monoclinic ordered NiGe0.5Si0.5 (P2_1/m), +2.4% biaxial strain parallel to (001) / PBEsol / near-Fermi-level density of states (DOS, window half-width ≈ 0.2 eV) 0.265 states/eV per atom / energy relative to the unstrained structure 11.63 meV per atom / average in-plane stress (σ_xx + σ_yy)/2 (tensile > 0) 5.724 GPa
orthorhombic VTaSiGe (Pmm2) / PBEsol / near-Fermi-level density of states (DOS, window half-width ≈ 0.2 eV) 0.497 states/eV per atom
Fe3Ni3AlSb (Amm2), +1.5% biaxial strain in the (001) plane, other dimensions held / PBE / near-Fermi-level density of states (DOS, window half-width ≈ 0.2 eV) 0.836 states/eV per atom / spin polarization around the Fermi energy -33.42 % / largest atomic spin magnetic moment 2.111 μ_B
tetragonal SnNbBa2Se6 (P4/mmm) / PBEsol (remark: doubtful) / near-Fermi-level density of states (DOS, window half-width ≈ 0.2 eV) 0.276 states/eV per atom
MoReO6, free-standing 2D crystal / PBE / near-Fermi-level density of states (DOS, window half-width ≈ 0.2 eV) 0.207 states/eV per atom
Zr2TiNiSi4 (Pm), -4.5% biaxial strain in the (100) plane / LDA / near-Fermi-level density of states (DOS, window half-width ≈ 0.2 eV) 0.529 states/eV per atom
trigonal BiGaInCl (P3m1) / LDA (VWN) / near-Fermi-level density of states (DOS, window half-width ≈ 0.2 eV) 0.335 states/eV per atom
cubic Ga2AgTi (Fm-3m), constrained to the TiAgAl2 lattice / SCAN / near-Fermi-level density of states (DOS, window half-width ≈ 0.2 eV) 0.859 states/eV per atom / avg. Fermi velocity v_F 3.041 10⁵ m/s
cubic ordered Sn0.875Ge0.125 (P-43m), -1.5% biaxial strain parallel to (110) / LDA / near-Fermi-level density of states (DOS, window half-width ≈ 0.2 eV) 0.042 states/eV per atom / energy relative to the unstrained structure 4.440 meV per atom / average in-plane stress (σ_xx + σ_yy)/2 (tensile > 0) -1.549 GPa
orthorhombic CrTi2N3 (Immm) / LDA / near-Fermi-level density of states (DOS, window half-width ≈ 0.2 eV) 0.378 states/eV per atom / spin polarization around the Fermi energy -17.04 % / largest atomic spin magnetic moment 1.975 μ_B
hexagonal carborundum (P-6m2) / rSCAN / near-Fermi-level density of states (DOS, window half-width ≈ 0.2 eV) 0.260 states/eV per atom / avg. Fermi velocity v_F 11.39 10⁵ m/s
hexagonal VLiNBr (P-6m2), under an applied pressure of 4 GPa / r2SCAN / near-Fermi-level density of states (DOS, window half-width ≈ 0.2 eV) 0.220 states/eV per atom / spin polarization around the Fermi energy 86.26 % / largest atomic spin magnetic moment 1.046 μ_B
rhombohedral SiRu (R-3m) / PBEsol / near-Fermi-level density of states (DOS, window half-width ≈ 0.2 eV) 0.527 states/eV per atom / avg. Fermi velocity v_F 6.306 10⁵ m/s
rhombohedral Ga2In3AsSb4 (R3m), -1.6% biaxial strain parallel to (0001) / vdW-DF-cx / near-Fermi-level density of states (DOS, window half-width ≈ 0.2 eV) 0.069 states/eV per atom / energy relative to the unstrained structure 4.685 meV per atom / average in-plane stress (σ_xx + σ_yy)/2 (tensile > 0) -1.496 GPa
tetragonal lutetium nickel borocarbide (I4/mmm), +1% biaxial strain parallel to (110) / r2SCAN / near-Fermi-level density of states (DOS, window half-width ≈ 0.2 eV) 0.479 states/eV per atom / energy relative to the unstrained structure 2.543 meV per atom / average in-plane stress (σ_xx + σ_yy)/2 (tensile > 0) 4.153 GPa
monoclinic PdIrGeSi (Pm) / PBE / near-Fermi-level density of states (DOS, window half-width ≈ 0.2 eV) 0.189 states/eV per atom
tetragonal WRuO5 (I4mm) / PBEsol / near-Fermi-level density of states (DOS, window half-width ≈ 0.2 eV) 0.631 states/eV per atom / spin polarization around the Fermi energy -5.81 % / largest atomic spin magnetic moment 0.418 μ_B
tetragonal NbSi4C5 (I-4m2), +1% [001] uniaxial strain, lateral dimensions fixed / PBE / near-Fermi-level density of states (DOS, window half-width ≈ 0.2 eV) 0.313 states/eV per atom / energy relative to the unstrained structure 1.152 meV per atom / σ (uniaxial, tension positive) 3.479 GPa
monoclinic NiPdAu2Si4 (Pm) / PBEsol / near-Fermi-level density of states (DOS, window half-width ≈ 0.2 eV) 0.373 states/eV per atom
Pt3Se4Te2, free-standing 2D crystal, isotropic in-plane strain of +1% / PBEsol / near-Fermi-level density of states (DOS, window half-width ≈ 0.2 eV) 0.285 states/eV per atom / energy relative to the unstrained structure 2.095 meV per atom / average in-plane stress σ_2D (+ tensile, − compressive) 2.578 N/m
AuIn2 (Fm-3m) / PBE / near-Fermi-level density of states (DOS, window half-width ≈ 0.2 eV) 0.350 states/eV per atom / avg. Fermi velocity v_F 11.67 10⁵ m/s / intraband plasma frequency ω_p (isotropic average) 7.074 eV / directionally averaged resistivity–mean free path product 11.81 10⁻¹⁶ Ω m²
LaZrBr2 (R3m) / PBE+D3(BJ) (remark: doubtful: the average over energy may be far from the value at the Fermi level itself, and can even change the other way) / near-Fermi-level density of states (DOS, window half-width ≈ 0.2 eV) 1.123 states/eV per atom
hcp Cd (P63/mmc), at 2 GPa / PBEsol / near-Fermi-level density of states (DOS, window half-width ≈ 0.2 eV) 0.207 states/eV per atom / avg. Fermi velocity v_F 14.21 10⁵ m/s / intraband plasma frequency ω_p (isotropic average) 8.127 eV / bare in-plane plasma frequency ω_p,ab 7.712 eV / unscreened plasma frequency along c 8.898 eV / directionally averaged resistivity–mean free path product 11.71 10⁻¹⁶ Ω m²
ordered TiS0.5Se1.5, free-standing 2D crystal / PBEsol (remark: doubtful) / near-Fermi-level density of states (DOS, window half-width ≈ 0.2 eV) 0.208 states/eV per atom
rhombohedral ordered Ga0.6In0.4Sb (R3m) / vdW-DF2 (remark: doubtful) / near-Fermi-level density of states (DOS, window half-width ≈ 0.2 eV) 0.082 states/eV per atom
rhombohedral ZnPbSiS4 (R3m), under an applied pressure of 6 GPa / LDA / near-Fermi-level density of states (DOS, window half-width ≈ 0.2 eV) 0.276 states/eV per atom
La2RuAlO6 (P4/mmm), at 12 GPa / LDA / near-Fermi-level density of states (DOS, window half-width ≈ 0.2 eV) 0.267 states/eV per atom
trigonal Pt3SSe5 (P3m1), -1.5% strain applied along the [11-20] axis / PBE+D3(BJ) / near-Fermi-level density of states (DOS, window half-width ≈ 0.2 eV) 0.213 states/eV per atom / energy relative to the unstrained structure 1.904 meV per atom / σ (uniaxial, tension positive) -2.047 GPa
NbP (P63/mmc), started as wurtzite / r2SCAN (remark: doubtful) / near-Fermi-level density of states (DOS, window half-width ≈ 0.2 eV) 0.505 states/eV per atom / avg. Fermi velocity v_F 4.420 10⁵ m/s
tetragonal TiNbBa2O6 (P4/mmm) / PW91 / near-Fermi-level density of states (DOS, window half-width ≈ 0.2 eV) 0.203 states/eV per atom
orthorhombic VTiSi4 (F222), -3.6% biaxial strain parallel to (100) / PBEsol / near-Fermi-level density of states (DOS, window half-width ≈ 0.2 eV) 0.280 states/eV per atom
orthorhombic NiPdCoFe (Pmmm) / PBE (remark: doubtful) / near-Fermi-level density of states (DOS, window half-width ≈ 0.2 eV) 0.785 states/eV per atom